Simulation summary

## amorphous SiO$_{2}$ after drying, with 1.4 free OH/nm² and exposed, strained Si centers, C atom (bonded to 2 H, O and C; one of 3 alike) of intact adsorbed (3-aminopropyl)triethoxysilane, coverage 0.69 per nm²
r2SCAN on r2SCAN+rVV10 geometries results
remark: one small patch, and a learned potential made the glass; the surface is metastable, as it has a lower form
Bader charge of C (ground state): 0.48 e
Bader charge of C (with the core hole, counting its charge): -0.56 e
adsorbate's gain of Bader electrons with the core hole (which overstates the charge transfer): 0.06
range of the initial-state C 1s shifts over the like atoms (highest less lowest): 0.35 eV

## bare monoclinic ZrO2(-111), C atom (in C3H5O2; bonded to 2 O and C) of reacted EtCOOH (split into C3H5O2 (on Zr) and H (on O)), coverage 0.75 per nm²
r2SCAN on r2SCAN+rVV10 geometries results
remark: other products may be lower; less sure, as electrons probably drifted into a level that the hole pulls down
Bader charge of C (with the core hole, counting its charge): 0.48 e
adsorbate's gain of Bader electrons with the core hole (which overstates the charge transfer): 0.28

## a-HfO$_{2}$ functionalized with OH at 6.7 groups/nm², C atom (bonded to 3 H and O; one of 4 alike) of intact adsorbed Ti(OMe)4, coverage 0.84 per nm²
r2SCAN on r2SCAN+rVV10 geometries results
remark: one small patch, and a learned potential made the glass; a bond of the surface opens
Bader charge of C (ground state): 0.46 e
Bader charge of C (with the core hole, counting its charge): -0.57 e
adsorbate's gain of Bader electrons with the core hole (which overstates the charge transfer): 0.17
range of the initial-state C 1s shifts over the like atoms (highest less lowest): 0.58 eV

## 4H-silicon carbide, fluorine-titanium pair ($\mathrm{F_{C}}$–$\mathrm{Ti_{Si}}$), 4H polytype, charge +3, on the C site with 4 Si at 1.88 to 1.90 Å and the Si site with 4 C at 1.88 to 1.89 Å, atom: C with 3 Si at 1.88 to 1.89 Å and 1 Ti at 1.96 Å, 2.0 Å from the defect
r²SCAN results
Bader charge of C (ground state): -2.42 e
change in the Bader charge of C (from the perfect crystal): 0.31 e